HSE06 gives O interstitial near the a-Al₂O₃/β-Ga₂O₃(2̄01) interface (d = 3.3 Å into a-Al₂O₃ (interface 1), coordination 3 Al for charge +2 and 3 Al + 1 Ga for charge -2) (remark: one site in one model; shallow levels aren't counted; probably a metastable form; the defect moves or rebonds away from this site; its depth differs with its charge) a ground-state charge q at the p-type limit (EF = VBM) of β-Ga₂O₃ of 2 e and a thermodynamically stable charge state with Fermi level at the conduction band edge of β-Ga₂O₃ of -2 e.